r²SCAN+rVV10 gives C$_{10}$H$_{12}$N$_4$O$_3$ (P2$_1$, #4) an electrons per atom (filled shells, N 2p) of 3.4 and a band centre from the valence band top (filled shells, N 2p) of -3.98 eV.

DFT-r2SCAN gives Al$_6$Ag (R-3, #148) an electrons per atom (filled shells, Ag 4d) of 9.7, a band centre from the Fermi level (filled shells, Ag 4d) of -6.13 eV, an electrons per atom (filled shells, Al 3p) of 2.1 and a band centre from the Fermi level (filled shells, Al 3p) of -4.51 eV.

DFT-r2SCAN predicts that GaY$_2$Si$_2$ (Immm, #71) has an electrons per atom (filled shells, Si 3p) of 2.9 and a band centre from the Fermi level (filled shells, Si 3p) of -2.85 eV.

r²SCAN+rVV10 predicts that CdC6O4Cl2·3H2O (C2/c) has an electrons per atom (filled shells, O 2p) of 4.8, a band centre from the valence band top (filled shells, O 2p) of -4.71 eV, an electrons per atom (filled shells, Cl 3p) of 5.0 and a band centre from the valence band top (filled shells, Cl 3p) of -3.61 eV.